DFT results

## Ti2In5 (space group P4/mbm), vanadium substitutional on In (site 2 of 2), 1/20 substitution
DFT-PBEsol results
lattice constant a: 9.903 Å
lattice constant c: 2.958 Å
mean distance from the doped site to its 10 nearest neighbours: 2.935 Å
change in volume per atom: -0.889 %

## FrTl2In (space group P2_1/m), neutral Tl interstitial, pure-element reservoirs, 32-atom supercell
DFT-PBEsol results
formation energy: 1.17 eV

## Sr3Ir2Ga4 (space group C2/m)
SG4 results
density of states within about 0.4 eV of the Fermi level: 0.606 states/eV per atom

## CuSnO3 (copper metastannate) (space group Pmma)
r2SCAN+rVV10 results
remark: doubtful: it includes the strain energy of another functional's geometry
formation energy: -1.30 eV per atom

## ScPt12Sn3 (space group P4/mmm), neutral Sc-on-Sn antisite (site 1 of 2), pure-element reservoirs, 32-atom supercell
vdW-DF3-opt1 results
remark: doubtful: it includes the strain energy of another functional's geometry
formation energy: -2.91 eV

## B4P3As (space group P3m1), (11-20) surface plane, 6.5 Å thick layer
DFT-HSE06 results
electron affinity: 4.04 eV

## Ru3PtGa4 (space group R-3m), (10-10) surface, 4.9 Å film
DFT-HSE06 results
density of states within about 0.2 eV of the Fermi level: 0.465 states/eV per atom

## LaBrI2 (space group P2_1/m), (1 1 0) surface plane, 11.6 Å thick layer
DFT-HSE06 results
surface energy: 0.20 J/m²

## Mg6ZnAl (space group P-6m2), Sn substitutional on Al, 1/6 substitution
DFT (LDA) results
density of states within about 0.4 eV of the Fermi level: 0.359 states/eV per atom

## CuInTeS (space group P1)
DFT-PBEsol results
calculated band gap: 0.00 eV

## Al2S3 (dialuminum trisulfide) (space group Cm)
DFT-r2SCAN results
hole mass (harmonic mean over directions): 1.121 m_e

## CsKTeSe (space group P3m1)
TASK results
mean electron effective mass: 0.45 electron masses

## PbO (plumbous oxide) (space group P2_12_12_1), (0 1 0) surface plane, 8.2 Å thick layer
HISS results
ionization potential: 5.29 eV

## Mg5Rh6Te (space group Cmmm), (0 1 0) surface plane, 19.7 Å thick layer
DFT-r2SCAN results
mean distance to the nearest neighbour: 2.644 Å
distance between the film's outermost nuclei: 18.09 Å
shortest distance between two atoms: 2.566 Å

## Sn3Sb4 (space group P-43m)
DFT-r2SCAN results
lattice constant a: 6.263 Å

## MgIr2O6 (space group P4_2/mnm), (0 0 1) surface plane, 18.5 Å thick layer
DFT (LDA) results
work function: 6.05 eV